First-principles data

Q: What does optB88-vdW give for RuNiSi (space group P4/nmm)?
A: The density of states within about 0.2 eV of the Fermi energy is 1.115 states/eV per atom, the near-E_F spin polarization is -24.72 % and the largest atomic spin magnetic moment is 0.572 Bohr magnetons.